Q: What does DFT (r2SCAN) give for fcc Cu asymmetric 52.2° Σ75 GB (3 -4 0)/(2 -11 10) with C segregation (lowest arrangement found, 8.34 solute atoms per nm²) (remark: the solute changed the boundary's structure; a lower structure may exist)?
A: The d_min(C-Cu) is 1.91 Å, the mean Bader charge QB per C impurity atom is -0.38 e and the average Voronoi volume of the C solute atoms is 7.5 Å^3.